Calculations on MoIr₃ [P6₃/mmc, No. 194] (geometry optimized at the r²SCAN level) with LAK yield a ⟨vF⟩ of 5.78 ×10⁵ m/s.
With r²SCAN, we obtain for LuCuAs₂ [P4/nmm, No. 129] (geometry optimized at the r²SCAN level) a ⟨vF⟩ of 11.9 ×10⁵ m/s.
Calculations on LiPt₃B [P6̄2m, No. 189] (geometry optimized at the r²SCAN level) with r2SCAN+SOC yield a ⟨vF⟩ of 6.58 ×10⁵ m/s.
Calculations on Pd₅Pb₃ [C2/c, No. 15] (r2SCAN-optimized geometry, lattice parameters a > b > c) with PBEsol yield a ⟨vF⟩ of 3.85 ×10⁵ m/s.